Calculated properties

| Crystal | Symmetry | Case | Theory | Result |
|---|---|---|---|---|
| Cs2Li2PuO4 | C2/m | - | r2SCAN shifted to the HSE06 gap | refractive index at 589 nm nearly normal to the ab plane 1.85; refractive index at 589 nm in a direction 29° from the a axis 1.93; index of refraction at 28° to the b-axis for a wavelength of 589 nm 1.93 |
| VMnB2 | Pnma, #62 | - | r²SCAN | formation energy per atom -0.46 eV atom⁻¹ |
| ordered VW1.5Mo1.5 | Immm, #71 | - | r²SCAN | bulk elastic modulus 271 GPa |
| Ti3Co20B6 | Fm-3m, #225 | - | r²SCAN | atomic volume 9.9 Å³/atom |
| MgNiCuIn | F-43m, #216 | - | r²SCAN | number of 5p electrons per indium atom in filled states 3.1; E_F-referenced center of mass of the occupied In 5p partial DOS -3.34 eV |
| KNaSnS3 | Cmcm | - | r²SCAN | r²SCAN bandgap excluding SOC 1.30 eV |
| C10H11ClN3O4P | P-1, #2 | - | r2SCAN+rVV10 | formation energy per atom -0.33 eV atom⁻¹ |
| K4AcPu3O12 | C2/m, #12 | - | r2SCAN+U | calculated electronic band gap 1.06 eV |
| ordered Ba0.5Ca0.5F2 | P4/mmm, #123 | - | r²SCAN | formation energy per atom -4.15 eV atom⁻¹ |
| Y3Pt7Ga4 | C2/m | - | r²SCAN | calculated electronic band gap 0.00 eV |
| MgPt7Ge2Bi2 | I4/mmm, #139 | - | r²SCAN | calculated band gap in the presence of spin-orbit coupling 0.00 eV |
| Ti2CSe | P63/mmc, #194 | - | r²SCAN | reflectance dip wavelength 440 nm; R at the reflectance dip 32 % |
| CrZn2 | C2/m, #12 | - | r²SCAN | atomic volume 14.2 Å³/atom |
| Mn3Ga2Cl8 | C2/m, #12 | - | r2SCAN+U+rVV10 | avg. Bader charge (Mn) 1.46 e; avg. Bader charge (Ga) 0.77 e; avg. Bader charge (Cl) -0.74 e |
| Er2Co7B3 | P6/mmm, #191 | - | r²SCAN | mean Bader basin volume V_Bader of Er 13.9 Å³; mean Bader basin volume V_Bader of Co 11.9 Å³; mean Bader basin volume V_Bader of B 8.2 Å³ |
| NaMnNpBr6 | P-31c, #163 | - | HSE06 | largest absolute integrated magnetization in any Mn atomic sphere 4.56 μB; largest absolute integrated magnetization in any Np atomic sphere 3.77 μB |
| LaPt6Ga4 | P-6m2, #187 | - | r²SCAN | formation energy per atom -0.87 eV atom⁻¹ |
| BaSnAs2 | I-42d, #122 | 119Sn Mössbauer effect | r2SCAN+rVV10 | δ_IS (Sn, rel. to CaSnO3 or SnO2) 1.71 mm/s; Sn quadrupole splitting -0.81 mm/s; main component V_zz of the EFG tensor at Sn 9.81 ×10²¹ V/m²; asymmetry parameter of the electric field gradient at Sn 0.00 |
| Rb2Am3O6 | C2/m, #12 | - | HSE06 | calculated E_g (direct) 0.49 eV |
| Y2NiRuZn | Imm2, #44 | - | r²SCAN | CIE L* 77; a* coordinate in CIELAB color space 1; CIE b* -5; C* (CIELAB color) 5 |
| K2Mo3O10 | C2/c | - | r²SCAN | electron DOS effective mass 17 mₑ; effective conduction band density of states (300 K) 1.8e+21 cm⁻³; energy difference between the first and second conduction bands 0.00 eV; hole effective mass 7.9 mₑ; hole DOS mass m_dh 8.2 mₑ; valence-band effective DOS at room temperature 5.9e+20 cm⁻³ |
| PTeS3 | P21/c, #14 | - | r2SCAN + spin-orbit coupling | bandgap (r2SCAN, SOC included) 1.21 eV |
| Cs2RbNpCl6 | P21/c, #14 | - | r2SCAN+rVV10 | E_above_hull 29 meV/atom; cohesive energy per atom 3.93 eV atom⁻¹; ρ_calc 3.63 g/cm^3; energy of formation including the spin-orbit interaction -2.391 eV atom⁻¹ |
| C6H5N3O3 | P21/c, #14 | - | r2SCAN+rVV10 | minimum H–N interatomic distance 1.07 Å; minimum C–H interatomic distance 1.08 Å; minimum C–N interatomic distance 1.16 Å; minimum O–N interatomic distance 1.24 Å; first-neighbor distance r(C–C) 1.38 Å |
| W2MoSe2S4 | P3m1 | - | r2SCAN+rVV10 shifted to the HSE06 gap | calculated absorption onset relative to the band gap 0.62 eV; lowest photon energy with direct absorption coefficient α_dir ≥ 10 μm⁻¹ 2.21 eV; 589 nm absorption coefficient due to k-conserving transitions 3.5 per μm; photovoltaic efficiency limit of a 0.5 μm film from direct optical transitions 14.4 % |
| CsCdScSe3 | P21/m | - | HSE06 | calculated E_g (direct) 2.68 eV; calculated band gap in the presence of spin-orbit coupling 2.56 eV; calculated direct band gap with SOC 2.56 eV |
| CsInSnBr6 | P312, #149 | - | r2SCAN+rVV10 | E_above_hull 70 meV/atom; cohesive energy per atom 2.91 eV atom⁻¹; ρ_calc 3.84 g/cm^3; energy of formation including the spin-orbit interaction -1.148 eV atom⁻¹ |
| CaCoGa6 | P4/mmm | - | r²SCAN | ω_p 5.17 eV; v_F,rms 7.17 ×10⁵ m/s; electrical resistivity times electron MFP 13.8 ×10⁻¹⁶ Ω m²; min. plasma freq. 4.50 eV; maximum plasma energy ħω_p 5.47 eV; ρλ product along the best axis 12.2 ×10⁻¹⁶ Ω m² |
| GdScO3 | R-3, #148 | - | r²SCAN | mean Bader basin volume V_Bader of Gd 14.8 Å³; mean Bader basin volume V_Bader of Sc 8.6 Å³; mean Bader basin volume V_Bader of O 14.5 Å³ |
| VBO4 | P-1, #2 | - | r²SCAN | number of 3d electrons per vanadium atom in filled states 2.9; V 3d-band center vs. VBM (occupied states) -3.50 eV; number of 2p electrons per boron atom in filled states 0.9; B 2p-band center vs. VBM (occupied states) -5.26 eV; number of 2p electrons per oxygen atom in filled states 4.8; O 2p-band center vs. VBM (occupied states) -2.71 eV |
| ZrAl | Pbcm | - | r²SCAN | CIE L* 78; a* coordinate in CIELAB color space 0.00; CIE b* 4; C* (CIELAB color) 4 |
| C11H16N4O2S | P-1, #2 | - | r2SCAN+rVV10 | avg. Bader charge (C) 0.24 e; avg. Bader charge (H) 0.18 e; avg. Bader charge (O) -1.22 e; avg. Bader charge (N) -0.81 e; avg. Bader charge (S) 0.21 e |